Computed values

## Sb₂SeTe₂, 2D form, -1% uniaxial strain along the shortest lattice vector
HSE06@PBE results
remark: doubtful
valence band maximum below the vacuum level: 5.45 eV

## WMoTe₄, 2D form, +1.6% equibiaxial in-plane strain
RPBE results
remark: doubtful: the k-points may have missed a band edge, or a crossing of bands
valence band maximum below the vacuum level: 4.82 eV

## GaSbS₃, 2D form
PBE results
valence band maximum below the vacuum level: 5.93 eV

## Ga₂BiSbSe₃Te₃, 2D form
LDA results
remark: doubtful
valence band maximum below the vacuum level: 5.55 eV